First-principles data

compound  symmetry  case  theory  remark  result
LiAu3Sn4  P6_3mc  DFT-r2SCAN optimised crystal structure  r²SCAN with spin–orbit coupling  -  a-axis ρ₀λ figure of merit in the constant-mean-free-path approximation 16.6 ×10⁻¹⁶ Ω m²; resistivity–mean free path product for transport along c, constant-λ approximation 41.2 ×10⁻¹⁶ Ω m²; resistivity times electron mean free path (same λ for all states, from the directional mean of the conductivity) 20.7 ×10⁻¹⁶ Ω m²
RuSb  Pnma  after r2SCAN structural relaxation, unit cell with b < a < c  r²SCAN with spin–orbit coupling  -  a-axis ρ₀λ figure of merit in the constant-mean-free-path approximation 15.8 ×10⁻¹⁶ Ω m²; b-axis ρ₀λ figure of merit in the constant-mean-free-path approximation 9.37 ×10⁻¹⁶ Ω m²; resistivity–mean free path product for transport along c, constant-λ approximation 15.0 ×10⁻¹⁶ Ω m²; resistivity times electron mean free path (same λ for all states, from the directional mean of the conductivity) 12.7 ×10⁻¹⁶ Ω m²
L12 YIn3  -  DFT-r2SCAN optimised crystal structure  DFT (PBEsol)  -  ρ₀ × λ, isotropic constant electron mean free path 11.2 ×10⁻¹⁶ Ω m²
Pt13In9  C2/m  r2SCAN structure, axes b < c < a  DFT (PBEsol)  -  resistivity times electron mean free path (same λ for all states, from the directional mean of the conductivity) 22.1 ×10⁻¹⁶ Ω m²
YRuB2  Pnma  after r2SCAN structural relaxation, unit cell with b < a < c  hybrid DFT (HSE06)  -  a-axis ρ₀λ figure of merit in the constant-mean-free-path approximation 24.5 ×10⁻¹⁶ Ω m²; b-axis ρ₀λ figure of merit in the constant-mean-free-path approximation 23.1 ×10⁻¹⁶ Ω m²; resistivity–mean free path product for transport along c, constant-λ approximation 28.0 ×10⁻¹⁶ Ω m²; resistivity times electron mean free path (same λ for all states, from the directional mean of the conductivity) 25.0 ×10⁻¹⁶ Ω m²
L10 PdCd  -  DFT-r2SCAN optimised crystal structure  r²SCAN with spin–orbit coupling  -  a-axis ρ₀λ figure of merit in the constant-mean-free-path approximation 14.7 ×10⁻¹⁶ Ω m²; resistivity–mean free path product for transport along c, constant-λ approximation 8.51 ×10⁻¹⁶ Ω m²; resistivity times electron mean free path (same λ for all states, from the directional mean of the conductivity) 11.8 ×10⁻¹⁶ Ω m²
body-centered cubic Mg  -  -  r²SCAN with spin–orbit coupling  not checked against measurements; the lattice has imaginary phonons at 295 K in one or more functionals  ρ₀ × λ, isotropic constant electron mean free path 9.12 ×10⁻¹⁶ Ω m²
Nb3S4  P6_3/m  DFT-r2SCAN optimised crystal structure  r²SCAN with spin–orbit coupling  -  a-axis ρ₀λ figure of merit in the constant-mean-free-path approximation 106 ×10⁻¹⁶ Ω m²; resistivity–mean free path product for transport along c, constant-λ approximation 18.5 ×10⁻¹⁶ Ω m²; resistivity times electron mean free path (same λ for all states, from the directional mean of the conductivity) 41.2 ×10⁻¹⁶ Ω m²
LuIrSi  Pnma  after r2SCAN structural relaxation, unit cell with b < a < c  r²SCAN with spin–orbit coupling  -  a-axis ρ₀λ figure of merit in the constant-mean-free-path approximation 49.9 ×10⁻¹⁶ Ω m²; b-axis ρ₀λ figure of merit in the constant-mean-free-path approximation 27.3 ×10⁻¹⁶ Ω m²; resistivity–mean free path product for transport along c, constant-λ approximation 32.9 ×10⁻¹⁶ Ω m²; resistivity times electron mean free path (same λ for all states, from the directional mean of the conductivity) 34.4 ×10⁻¹⁶ Ω m²
rock salt ScBi  -  DFT-r2SCAN optimised crystal structure  DFT (r2SCAN)  without dispersion, so weakly bound layers or chains may lie too far apart  ρ₀ × λ, isotropic constant electron mean free path 53.5 ×10⁻¹⁶ Ω m²
NiAs-type NiBi  P63/mmc  -  RPBE  not checked against measurements  a-axis ρ₀λ figure of merit in the constant-mean-free-path approximation 8.26 ×10⁻¹⁶ Ω m²; resistivity–mean free path product for transport along c, constant-λ approximation 11.6 ×10⁻¹⁶ Ω m²; direction-averaged ρ₀λ product (constant mean free path approximation) 9.13 ×10⁻¹⁶ Ω m²
Pd2Ga  Pnma  after r2SCAN structural relaxation, unit cell with b < a < c  r²SCAN with spin–orbit coupling  -  a-axis ρ₀λ figure of merit in the constant-mean-free-path approximation 21.4 ×10⁻¹⁶ Ω m²; b-axis ρ₀λ figure of merit in the constant-mean-free-path approximation 11.3 ×10⁻¹⁶ Ω m²; resistivity–mean free path product for transport along c, constant-λ approximation 10.7 ×10⁻¹⁶ Ω m²; resistivity times electron mean free path (same λ for all states, from the directional mean of the conductivity) 13.1 ×10⁻¹⁶ Ω m²